Q: What does r2SCAN+SOC give for Ba₂SrNa (P4mm) (cell parameters taken from Ba₂SrCa)?
A: The density of states within about 0.2 eV of the Fermi level is 1.221 states/eV per atom and the mean Fermi velocity is 2.839 10⁵ m/s.

Task: estimate the DFT-r2SCAN result for SrPdRhGe₂ (I-4m2).
Answer: density of states within about 0.2 eV of the Fermi level 0.632 states/eV per atom, Drude plasma energy (mean over directions) 4.333 eV, Drude plasma energy (in the basal plane) 4.454 eV, Drude plasma energy (along c) 4.080 eV, resistivity times mean free path, ρλ (mean over directions) 13.66 10⁻¹⁶ Ω m² and resistivity times mean free path, ρλ (in the basal plane) 11.67 10⁻¹⁶ Ω m²

Task: estimate the DFT-HSE06 result for Ni₃PtN (Pm-3m).
Answer: density of states within about 0.2 eV of the Fermi level 0.610 states/eV per atom, shear modulus (Hill average) 102.5 GPa, Young's modulus (Hill average) 268.5 GPa, elastic constant C11 410.5 GPa, elastic constant C12 147.5 GPa and elastic constant C44 86.74 GPa

Task: estimate the DFT-PBEsol result for FeTaF₆ (Fm-3m) (-2% uniaxial deformation along [001]).
Answer: density of states within about 0.2 eV of the Fermi level 0.579 states/eV per atom, spin polarisation near the Fermi level -100 %, largest spin moment on one atom 3.247 μB, energy relative to the unstrained cell 2.978 meV/atom and uniaxial stress, positive in tension -3.240 GPa